Within r²SCAN, As₂GaIn (R3̄m, no. 166) is found to have a lattice constant a of 3.896 angstrom, a c lattice constant of 19.09 angstrom, a crystallographic density D_x of 6.639 g/cm3, an average nearest-neighbor distance of 2.717 angstrom, a shortest bond length from As to its first coordination sphere of 2.677 angstrom and a maximum first-shell As–neighbour separation r_max of 2.837 angstrom.

Within PET-OMat-S (machine-learned potential), LaY₄ (Cmmm, no. 65) is found to have a lowest q = 0 optical phonon frequency ν_opt (minus sign if imaginary) of 39.24 cm^-1.

BO₃Yb (R3̄c, no. 167) was studied in HSEsol, where its threshold energy for strong absorption (10 per micrometer) equals 8.186 eV, its spectral reflectance at 589 nm equals 7.292 %, its real part of the complex refractive index at 589 nm equals 1.740, its imaginary part of the refractive index at 589 nm equals 0.000, its real part of the complex refractive index at 193 nm equals 1.950 and its imaginary part of the refractive index at 193 nm equals 0.000. Experiment gives BO3Yb (phase not stated) a refractive index of 1.812 (at 589 nm, middle principal value).

Within r²SCAN, Lu₂SiZn (P4/mmm, no. 123) is found to have a V/N of 20.0 Å³ per atom.

Al₄As₃InP₂ (Imm2, no. 44) was studied in vdW-DF, where its m_e* equals 0.11 m_e.

Within evGW@r²SCAN, Cl₅Na₂SbY₂ (I4/mmm, no. 139) (under 1 GPa pressure) is found to have a computed lowest direct bandgap of 1.149 eV.

Within optB88-vdW, Hg₂MgTe₄Zn (I4̄2m, no. 121) is found to have a formation energy of -0.41 eV/atom.

Within GGA-PBEsol, Pb5CdSe3Te3 (P3m1) (-3% biaxial strain in the (11-20) plane) (remark: doubtful: the gap is so narrow that the bands may be inverted) is found to have a m_e* of 0.15 m_e.

InBi (P4/mmm) (at 1 GPa) was studied in BLYP, where its density of states N(E) averaged over approximately E_F ± 0.2 eV equals 0.576 states/eV per atom.

Within HSE, Hf₅N₈Sn (F4̄3m, no. 216) is found to have a computed lowest direct bandgap of 2.055 eV, a harmonic average of the effective mass of holes over crystal directions of 0.586 m_e, a Hill-averaged shear modulus G_H of 111.4 GPa, a VRH Young's modulus of 286.5 GPa, an elastic stiffness constant C11 of 337.6 GPa and an elastic stiffness constant C12 of 166.3 GPa.

BaCrS₂ (P4/nmm, no. 129) was studied in HSE, where its largest local spin magnetic moment μ_spin equals 3.551 μ_B.

Al₄As₃CdSbSe (Pm, no. 6) was studied in GGA-PBEsol, where its V/N equals 25.0 Å³ per atom.